Computed values

HfAu4Ga, film, in (100) orientation,, thickness ≈ 7 Å, indexed as {110} in the underlying tetragonal cell, Ag substituted for the outermost Au by DFT (PBEsol) → average nearest-neighbour interatomic distance 2.796 Å, out-of-plane distance between the outermost atoms 5.068 Å, shortest interatomic distance between a substituted site and the remainder of the film 2.822 Å
Rh5Co (P-3m1), (10-10) slab, film thickness 9.2 Å by r2SCAN meta-GGA → average nearest-neighbour interatomic distance 2.562 Å, distance between the top and bottom atomic planes of the slab 8.346 Å, minimum nearest-neighbour distance 2.463 Å
kullerudite (nickel diselenide), (100) slab, film thickness 4.8 Å by r2SCAN meta-GGA → average nearest-neighbour interatomic distance 2.293 Å, distance between the top and bottom atomic planes of the slab 4.291 Å, minimum nearest-neighbour distance 2.292 Å
NiAgSe3, film, in (010) orientation,, about 12 Å thick, orientation given in the ordered crystal's axes, with tellurium in place of the outermost selenium by DFT (PBEsol) → average nearest-neighbour interatomic distance 2.405 Å, out-of-plane distance between the outermost atoms 10.73 Å, shortest interatomic distance between a substituted site and the remainder of the film 2.472 Å
Mg2InN (P63/mmc), (11-20) slab, film thickness 8.0 Å by r2SCAN meta-GGA → average nearest-neighbour interatomic distance 2.286 Å, distance between the top and bottom atomic planes of the slab 6.246 Å, minimum nearest-neighbour distance 1.977 Å
Ga3Al2NP4 (Cm), (010) surface, 5.6 Å film by HSE06 hybrid DFT → average nearest-neighbour interatomic distance 2.152 Å, distance between the top and bottom atomic planes of the slab 4.296 Å, minimum nearest-neighbour distance 1.801 Å
SrAgCu (P-6m2), (11-20) slab, film thickness 13.4 Å by r2SCAN meta-GGA → average nearest-neighbour interatomic distance 2.803 Å, distance between the top and bottom atomic planes of the slab 11.29 Å, minimum nearest-neighbour distance 2.556 Å
V4GaGe (P4/mmm), (110) slab, film thickness 8.9 Å by r2SCAN meta-GGA → average nearest-neighbour interatomic distance 2.526 Å, distance between the top and bottom atomic planes of the slab 7.308 Å, minimum nearest-neighbour distance 2.448 Å
Gd2BiO2 (I4/mmm), (100) slab, film thickness 7.7 Å by DFT (PBEsol) → average nearest-neighbour interatomic distance 2.365 Å, distance between the top and bottom atomic planes of the slab 5.899 Å, minimum nearest-neighbour distance 2.125 Å
Ti3IrO (Cmcm), (110) surface, 5.7 Å film by r2SCAN meta-GGA → average nearest-neighbour interatomic distance 2.138 Å, distance between the top and bottom atomic planes of the slab 4.751 Å, minimum nearest-neighbour distance 1.987 Å
BaSr4Ca (P4/mmm), (110) slab, film thickness 10.0 Å by r2SCAN meta-GGA (remark: doubtful: the cells may differ in a second way, such as a distortion that only some of them made, so their differences needn't come from the stated change) → average nearest-neighbour interatomic distance 4.001 Å, distance between the top and bottom atomic planes of the slab 7.066 Å, minimum nearest-neighbour distance 3.880 Å
NbCoP (P-62m), (10-10) slab, film thickness 20.8 Å by r2SCAN meta-GGA → average nearest-neighbour interatomic distance 2.333 Å, distance between the top and bottom atomic planes of the slab 19.69 Å, minimum nearest-neighbour distance 2.246 Å